Relaxed structures from a DFT study of the etch step (*O)SiF3 + CHF3(g) → *OCHF2 + SiF4(g) (CHF3 breaking the last Si-O back bond; once the site has reacted with 2 HF) on amorphous SiO2 with 4.1 F per nm²

They can include metastable forms, forms that only their symmetry keeps from distorting, and reference structures, such as a clean host or a free molecule. Many lattices were held, and may come from another functional. Learned potentials proposed many of the starting structures, and made any amorphous part.

A slab (1 C, 7 F, 9 H, 54 O and 28 Si atoms), relaxed in r2SCAN+rVV10 with the first 34 atoms held:
99
Lattice="12.0481 0 0 -0.1842 12.0409 0 0 0 25" pbc="T T F"
H 6.495 8.504 6
H 1.397 2.37 6.221
H 5.891 4.253 6.189
H 11.44 11.547 6.236
O 0.269 11.59 6.618
O 0.771 2.226 6.933
O 8.161 3.645 7.092
H 10.634 4.226 7.212
Si 6.606 3.958 7.436
Si 6.571 8.685 7.449
Si 0.771 0.764 7.654
O 7.192 10.182 7.744
H 2.94 4.14 7.884
Si 9.444 3.98 8.027
O 5.941 2.668 8.148
O 7.549 7.546 8.092
O 5.076 8.57 8.086
O 2.237 0.405 8.21
O 6.488 5.182 8.481
O 9.145 0.083 8.704
O 11.695 0.874 8.784
O 9.067 5.368 8.81
O 3.884 10.753 8.875
O 9.703 2.679 8.951
Si 7.654 6.183 8.968
Si 7.948 10.878 9
Si 3.326 0.06 9.346
Si 10.2 1.178 9.301
Si 4.285 9.267 9.312
O 8.806 9.659 9.647
O 2.968 8.441 9.835
O 6.863 11.426 10.101
O 5.329 9.28 10.562
O 2.308 11.819 10.685
Si 2.943 4.267 9.352
O 2.976 5.865 9.503
Si 5.34 2.514 9.636
O 4.484 1.146 9.654
O 4.312 3.699 10.013
O 1.706 3.578 10.177
O 7.352 6.484 10.525
O 6.619 2.678 10.61
Si 2.87 7.025 10.594
O 10.259 1.048 10.905
Si 9.278 9.538 11.197
O 1.457 6.798 11.356
O 10.836 9.889 11.37
O 4.171 7.038 11.577
Si 1.273 3.25 11.722
Si 7.153 11.547 11.713
O 11.708 3.086 11.796
O 9.008 8.062 11.779
Si 7.523 2.562 11.942
O 9.038 3.149 11.902
Si 4.997 8.413 11.929
Si 10.371 2.202 12.045
Si 7.7 7.13 11.96
O 8.412 10.601 12.049
Si 2.054 0.277 12.15
O 7.728 0.991 12.178
O 2.015 1.9 12.237
O 0.359 11.79 12.318
O 6.435 7.982 12.527
H 4.931 4.165 12.689
O 1.715 4.525 12.654
Si 11.656 10.408 12.658
Si 1.236 6.074 12.794
O 5.981 11.144 12.756
F 4.849 2.174 12.921
O 4.024 9.243 12.908
O 8.047 5.978 13.026
O 0.632 9.221 13.042
O 6.754 3.33 13.16
C 5.399 3.382 13.297
O 2.789 11.605 13.271
O 11.751 6.112 13.351
O 10.413 1.475 13.48
O 2.037 7.049 13.837
O 10.672 10.829 13.883
Si 3.441 10.303 13.99
Si 1.3 8.44 14.306
Si 6.078 11.272 14.396
Si 10.636 0.27 14.521
Si 8.542 5.713 14.525
F 5.104 3.573 14.587
F 9.09 4.245 14.652
Si 11.334 6.572 14.868
O 9.734 6.726 14.94
O 2.369 9.483 14.914
F 7.17 10.221 14.884
O 4.634 10.814 14.942
O 6.636 0.68 14.956
H 7.574 0.847 15.147
F 11.933 0.626 15.347
O 0.065 7.95 15.255
O 9.337 0.211 15.489
F 7.35 5.893 15.523
H 8.894 11.373 15.789
F 11.784 5.45 15.876

A slab (1 C, 7 F, 9 H, 54 O and 28 Si atoms), relaxed in r2SCAN+rVV10 with the first 34 atoms held:
99
Lattice="12.0481 0 0 -0.1842 12.0409 0 0 0 25" pbc="T T F"
H 6.495 8.504 6
H 1.397 2.37 6.221
H 5.891 4.253 6.189
H 11.44 11.547 6.235
O 0.269 11.591 6.618
O 0.771 2.226 6.933
O 8.161 3.645 7.092
H 10.633 4.226 7.212
Si 6.606 3.958 7.436
Si 6.571 8.685 7.449
Si 0.771 0.764 7.654
O 7.192 10.182 7.744
H 2.94 4.14 7.884
Si 9.444 3.98 8.027
O 5.941 2.668 8.148
O 7.549 7.546 8.092
O 5.076 8.57 8.086
O 2.237 0.405 8.21
O 6.488 5.182 8.481
O 9.145 0.083 8.704
O 11.695 0.874 8.784
O 9.067 5.368 8.81
O 3.884 10.753 8.875
O 9.703 2.679 8.951
Si 7.654 6.183 8.968
Si 7.948 10.878 9.001
Si 3.326 0.06 9.347
Si 10.2 1.178 9.301
Si 4.285 9.267 9.312
O 8.806 9.659 9.647
O 2.968 8.441 9.835
O 6.863 11.426 10.101
O 5.329 9.28 10.562
O 2.308 11.819 10.685
Si 2.945 4.269 9.352
O 2.973 5.866 9.504
Si 5.341 2.514 9.637
O 4.482 1.148 9.654
O 4.314 3.7 10.013
O 1.709 3.578 10.174
O 7.352 6.476 10.526
O 6.615 2.678 10.617
Si 2.866 7.026 10.594
O 10.26 1.054 10.906
Si 9.275 9.534 11.199
O 1.451 6.802 11.355
O 10.829 9.891 11.389
O 4.164 7.04 11.579
Si 1.274 3.256 11.718
Si 7.151 11.539 11.714
O 11.708 3.099 11.784
O 9.005 8.056 11.775
Si 7.52 2.55 11.949
O 9.032 3.149 11.913
Si 4.994 8.414 11.929
Si 10.374 2.214 12.039
Si 7.697 7.125 11.96
Si 2.054 0.279 12.15
O 8.414 10.597 12.051
O 7.728 0.981 12.172
O 2.014 1.903 12.238
O 0.357 11.795 12.316
O 6.429 7.973 12.52
O 1.716 4.53 12.652
Si 11.641 10.423 12.675
O 5.984 11.111 12.748
H 4.858 4.019 12.757
Si 1.235 6.081 12.794
O 4.021 9.244 12.91
F 4.909 2.025 12.966
O 8.045 5.977 13.032
O 0.605 9.233 13.076
O 6.741 3.3 13.174
C 5.391 3.262 13.343
O 2.783 11.605 13.273
O 11.753 6.112 13.36
O 10.439 1.497 13.479
O 2.037 7.058 13.834
O 10.664 10.882 13.899
Si 3.445 10.309 13.994
Si 1.299 8.444 14.32
Si 6.137 11.099 14.392
Si 10.756 0.328 14.537
Si 8.524 5.745 14.542
F 5.114 3.418 14.643
F 9.038 4.266 14.708
F 7.064 9.873 14.769
Si 11.334 6.569 14.876
O 9.737 6.737 14.943
O 2.373 9.488 14.919
O 4.643 10.821 14.938
O 6.912 0.407 15.008
F 0.084 0.675 15.238
H 7.854 0.416 15.26
O 0.08 7.933 15.279
F 7.333 5.971 15.531
O 9.593 0.299 15.675
F 11.766 5.432 15.88
H 9.744 0.819 16.47
